Computed values

Q: What does RPBE give for an Pt monomer at an A step, the kind with square microfacets, on Pt(111)?
A: The energy change on moving from the terrace to the foot of the step is -0.893 eV.

Task: estimate the rev-vdW-DF2 result for Al(CH3)3Cl(ads) on Al3Ti(110) with Al termination.
Answer: total net Bader charge summed over the adsorbate atoms -0.86 e, work function change upon adsorption at one adsorbate per 1.4 nm² -0.05 eV and highest harmonic wavenumber of the adsorbate 3091 cm⁻¹

Task: estimate the r2SCAN molecular dynamics result for the arsenic recoil atom in gallium monoarsenide (space group F-43m, no. 216) (T = 0 K, 144 atoms, CN = 4 (Ga), initial velocity along [1 0.08 0.09], 55° off the PKA→bonded neighbor vector, impact parameter b = 1.5 Å to Ga 4.5 Å ahead).
Answer: maximum excursion d_max of the primary knock-on atom (PKA) following a recoil of 6.91 eV 1.63 Å, maximum excursion d_max of the primary knock-on atom (PKA) following a recoil of 8.29 eV 1.97 Å, maximum excursion d_max of the primary knock-on atom (PKA) following a recoil of 9.95 eV 2.49 Å, maximum excursion d_max of the primary knock-on atom (PKA) following a recoil of 11.9 eV 2.96 Å, maximum excursion d_max of the primary knock-on atom (PKA) following a recoil of 13.1 eV 3.16 Å and maximum excursion d_max of the primary knock-on atom (PKA) following a recoil of 14.3 eV 5.21 Å

Task: estimate the optB88-vdW//rev-vdW-DF2 result for the reaction 3 Mo((CH3)3CN)2(N(CH3)2)2(g) + SiH3CH3(g) → Mo3Si(s) + 6 CH3C(CH2)CH3(g) + 6 CH3NCH2(g) + HCN(g) + 17/2 H2(g) + 5/2 N2(g) (remark: this method missed its lab check, putting depositions too far uphill).
Answer: reaction energy (electronic) 13.06 eV, Gibbs free energy of reaction at 200 °C and 1 bar partial pressure of each gas -3.26 eV, Gibbs free energy of reaction at 300 °C and 1 bar partial pressure of each gas -6.14 eV and Gibbs free energy of reaction at 400 °C and 1 bar partial pressure of each gas -9.02 eV

Q: What does rev-vdW-DF2 give for an adlayer of acac on Al-terminated θ-CuAl2(001) (1.46 nm² cell, acac: acetylacetonate) (remark: the surface itself rearranges; a forced packing, past saturation)?
A: The Φ at 4.8 adsorbates per nm² is 2.39 eV, the Φ at 5.5 adsorbates per nm² is 2.76 eV and the average QTAIM (Bader) charge per adsorbate at 5.5 nm⁻² is -1.34 e.

Task: estimate the HSE06 on r2SCAN geometries result for an O atom (bonded to 2 In and 2 Zn; 2.79 Å from the defect) at interstitial H (charge +1; as a hydroxyl; nearest metals Zn at 2.3 Å, In at 2.6 Å, In at 2.8 Å, In at 2.9 Å and Zn at 3.2 Å) in amorphous In-Zn-O with In:Zn = 1:2 (remark: such values missed their lab check; a learned potential made the glass).
Answer: C_Q (e²qQ/h) of ¹⁷O 2.64 MHz

Task: estimate the r2SCAN+rVV10 result for the reaction O-H* + (O)2SiHCl* → (O)3SiH* + HCl (later ligand exchange; following O-H* + SiHCl3 → O-SiHCl2* + HCl and then O-H* + O-SiHCl2* → (O)2SiHCl* + HCl; the grafted Si is bonded to two O of the surface) on a-SiO2 with 4.1 OH/nm² (in-plane supercell area 1.45 nm²) (remark: not checked against measurements; may be largely strain; one patch of a glass that a learned potential made).
Answer: reaction energy ΔE_r to the isolated products 1.98 eV, energy of reaction to the adsorbed products (desorption not included) 1.75 eV and energy needed to release the adsorbed product into the gas phase 0.23 eV

Q: What does DD-PBE0 on HSE06 geometries give for O in an interstitial position in β-trisilicon tetranitride (charge +1, spin 1/2, about C1 symmetry, nucleus: Si with 4 N at 1.69 to 1.80 Å, 1.8 Å from the atom with the most spin, the higher in isotropic coupling's size of 2 such) (remark: the isotropic part lacks core polarization)?
A: The ²⁹Si Fermi contact term is 18.8 MHz and the axial spin-dipolar term b of the ²⁹Si A-tensor (A∥ = a_iso + 2b) is -0.20 MHz.

Task: estimate the r2SCAN with a full core hole result for the O atom (of those within 4 Å) whose 1s level changes most at an O vacancy (charge 0) in amorphous In-Ga oxide (In:Ga = 3:1) (remark: such values missed their lab check; a learned potential made the glass; some sites may ionize in a larger cell; some sites aren't minima in HSE06; some sites include a lasting rearrangement of the glass).
Answer: O K-edge absorption centroid shift relative to the same atom without the defect, averaged over 14 sites 0.00 eV, O K-edge absorption centroid shift relative to the same atom without the defect, minimum over 14 sites -0.33 eV, defect-induced shift of the O K-edge XAS centroid for the same atom (highest of 14 sites) 0.34 eV, 1σ width of the distribution of O K-edge absorption centroid shifts over 14 sites 0.18 eV, first-moment (centroid) shift ΔE of the O K-edge absorption versus the same atom in the defect-free host, mean for the 5 sites coordinated to 2 In and 1 Ga 0.06 eV and shift of the centroid of the O K-edge absorption (relative to the same atom without the defect, mean over the 4 sites where it's bonded to 3 In) 0.01 eV

Task: estimate the r²SCAN result for a Si dangling bond (backed by two Si and one O) near the interface of SiO2 on Si(001) (1.2 Å into the Si from interface 1, total charge -1, reaction: Si-H → H in one of that atom's back bonds) (remark: one path at one site in one model; a carrier stays in the bands, so the reacting atoms have another charge; the same calculation in HSE06 missed its lab check).
Answer: barrier for the forward reaction 1.99 eV, reverse barrier 0.09 eV and energy of the final state relative to the initial state 1.90 eV

Q: What does RPBE//r2SCAN+rVV10 give for the reaction H* + H* → H2(g) (recombinative desorption) at neighbouring atoms of two dimers in one row (Si-H and Si-H) on H-covered Si(001)-2×1, with one C atom in the nearest like top site that isn't bonded to the site (2.36 nm² cell) (remark: r2SCAN+rVV10 missed its lab check on barriers)?
A: The activation energy is 2.14 eV, the reverse activation energy from the adsorbed products is 0.05 eV and the overall kinetic barrier for reaction and desorption (largest cumulative climb between any state and a later one) is 2.14 eV.

Q: What does HSE06 on r2SCAN geometries give for an In atom (bonded to 5 O; 3.23 Å from the defect) at interstitial H (charge -1; as H on metal; nearest metals Ga at 1.7 Å, In at 1.8 Å, Zn at 2.7 Å, In at 3.2 Å and In at 3.3 Å) in amorphous In-Ga-Zn oxide (In:Ga:Zn = 3:1:1) (remark: such values missed their lab check, which had only other elements; a learned potential made the glass; usually not the lowest form at this charge)?
A: The nuclear quadrupole interaction constant C_Q(¹¹⁵In) is -281 MHz.

Task: estimate the HSE06 result for amorphous gallium zinc oxide (1:2 Ga:Zn) with one O replaced by N (O site originally coordinated by Ga (1.89 Å) and three Zn (1.96, 2.01 and 2.02 Å)) (remark: a learned potential made the glass; not checked against measurements, and a related check on crystals missed; the RPA puts such levels lower in energy; one site in one model).
Answer: trap depth E_c − E_t (+1/-1) 0.85 eV

Task: estimate the HSE06 (relaxed in HSE06) result for N on O's site in amorphous In-Ga oxide (In:Ga = 1:2) (at an O site originally bonded to Ga at 1.84 Å, Ga at 1.88 Å, In at 2.17 Å, Fermi level at the conduction band minimum, against ½N2 and ½O2) (remark: a learned potential made the glass; not checked against measurements, and a related check on crystals missed; one site in one model; includes a lasting rearrangement of the glass).
Answer: E_form, charge state +1 5.47 eV

Q: What does rev-vdW-DF2 give for the reaction SiCH3* + H* → CH4* + Si* on Si-terminated C49-TiSi2(021) (axes a < c < b) (remark: this method missed its lab check)?
A: The activation barrier from reactants adsorbed at infinite separation is 2.09 eV.

Q: What does rev-vdW-DF2//r2SCAN+rVV10 give for bis(ethylcyclopentadienyl)ruthenium adsorbed on a full inhibitor layer of butylphosphonic acid (bound by BuPO3H2 → PC4H10O3* + ½ H2; 5.4 per nm²), less one molecule per cell, on W (110), bare (in-plane cell area 1.48 nm²) (remark: not checked against measurements; the reference layer relaxed to a lower form)?
A: The molecular adsorption energy, E(surface + molecule) − E(surface) − E(molecule) is -0.50 eV.